DFT (r2SCAN) predicts that monoclinic AgThPO (space group C2/m) has a net magnetization of 0.00 μB/atom.
LAK gives chalcopyrite BeSiP2 a net magnetization of 0.00 μB/atom.